Simulation summary

compound	space group	case	functional	remark	substitution energy [eV]
CaGaRh<sub>2</sub>Si	P4/nmm	zinc at the gallium position (Zn<sub>Ga</sub>), substituted fraction x = 1/6	PBEsol	doubtful: it relaxed to a cell whose proportions differ from the given one's by over 8%	0.52
ordered AlAs<sub>0.125</sub>Sb<sub>0.875</sub>	P3m1	tin at the antimony position (Sn<sub>Sb</sub>) (site 2 of 7), substituted fraction x = 1/21	r2SCAN+D3(BJ)	-	1.36
Al<sub>3</sub>Ru<sub>2</sub>	I4/mmm	platinum at the aluminum position (Pt<sub>Al</sub>) (next to 6 Al and 8 Ru), substituted fraction x = 1/15	AM05	doubtful: it includes the strain energy of another functional's geometry	1.43
L10 IrV	-	lead at the iridium position (Pb<sub>Ir</sub>), substituted fraction x = 1/16	PET-OMat-S (machine-learned potential)	-	2.31
HfSnS2Te2	Cm	Se substituting for Te (site 3 of 3), 1 in 12	PBEsol	-	-0.66
Ir<sub>2</sub>Mg<sub>3</sub>Y<sub>3</sub>Zn	P31m	zirconium at the yttrium position (Zr<sub>Y</sub>), substituted fraction x = 1/9	BEEF-vdW	-	0.49
zinc cyanamide	C2	selenium at the nitrogen position (Se<sub>N</sub>), substituted fraction x = 1/16	LDA	doubtful: it includes the strain energy of another functional's geometry	3.13
MgP<sub>2</sub>Pd<sub>5</sub>Y	P4/mmm	nickel at the palladium position (Ni<sub>Pd</sub>) (14-fold site), substituted fraction x = 1/20	PBEsol	-	0.94
Pd<sub>5</sub>Ti<sub>3</sub>	P4/mmm	strontium at the titanium position (Sr<sub>Ti</sub>) (next to 10 Pd and 4 Ti), substituted fraction x = 1/12	PBEsol	-	2.38
Pd2Sn	Pnma	Al substituting for Sn, 1 in 8	SevenNet-l3i5 (machine-learned potential)	-	-0.80
BiIn<sub>2</sub>SbTe<sub>4</sub>	P2/m	phosphorus at the tellurium position (P<sub>Te</sub>) (next to 2 Bi, 3 In and 1 Sb), substituted fraction x = 1/16	SevenNet-l3i5+D3(BJ) (machine-learned potential)	-	0.26
C15 Co<sub>2</sub>Nb	-	lutetium at the niobium position (Lu<sub>Nb</sub>), substituted fraction x = 1/8	HSE06	doubtful: the cells may be in different spin or electronic states, so their differences needn't come from the stated change	-10.86
NOTi<sub>6</sub>	R-3	carbon at the oxygen position (C<sub>O</sub>), substituted fraction x = 1/4	HSE06	-	3.87
hexagonal gallium telluride	P6<sub>3</sub>/mmc	platinum at the tellurium position (Pt<sub>Te</sub>), substituted fraction x = 1/16	r2SCAN+D3(BJ)	-	1.54
CdHg2Te3	Pm	Ga substituting for Hg (site 3 of 4), 1 in 8	PET-MAD-S 1.6+D3(BJ) (machine-learned potential)	-	-0.42
BaIn<sub>4</sub>Ir	Pmma	mercury at the indium position (Hg<sub>In</sub>) (next to 2 Ir), substituted fraction x = 1/16	HSE06	-	0.63